DFT results

Calculations on Cd substituting for Pd in Y2CoPdC in P4/mmm (1 in 6) with r2SCAN yield a unit cell dimension a of 4.981 Å, a cell length c of 3.583 Å, an average bond length at the dopant site (8 nearest neighbors) of 3.139 Å and a relative change in mean atomic volume of 0.993 %.

Calculations on Ge2Ru3V2 in R3m, rhombohedral with r2SCAN yield a unit cell dimension a of 4.164 Å, a cell length c of 20.22 Å, a ρ_calc of 9.031 g/cm³, a mean nearest-neighbor separation of 2.484 Å and a minimum distance between any two atoms of 2.442 Å.

With r2SCAN, we obtain for the point defect Fe_Mn^{0} in Al2FeMnRh2Ti2 in P-4m2, tetragonal (supercell of 32 atoms) (remark: doubtful) an electronic DOS in a window of about ±0.4 eV centered on the Fermi energy of 0.252 states/eV per atom, a spin polarization ratio near the Fermi energy of -12.57 %, a net μ_spin per cell of 3.001 μB and a largest atomic spin magnetic moment of 3.607 μB.

With rev-vdW-DF2, we obtain for the (10-10) surface of Mg3IrCu2 in P-3m1 (7.6 Å film) an E_vac − EF of 3.6 eV.

With HSE06+D3(BJ), we obtain for CdHg5S6 in P1, triclinic a computed largest gap near EF of 2.087 eV and a computed gap between the highest occupied and lowest unoccupied levels of 2.087 eV.

Calculations on the point defect Cr_Ta in A15 SnTa3 (1 in every 24 substituted) with HSE06 yield an electronic DOS in a window of about ±0.4 eV centered on the Fermi energy of 0.735 states/eV per atom.

With PBEsol, we obtain for the (10-10) surface of Zr6PdTe2 in P-62m (13.3 Å film) a computed energy band gap of 0.0 eV.

Calculations on Ga substituting for W in NbW2MoS8 in Imm2 (1 in 4) with HSE06+D3(BJ) yield an electronic DOS in a window of about ±0.4 eV centered on the Fermi energy of 0.313 states/eV per atom.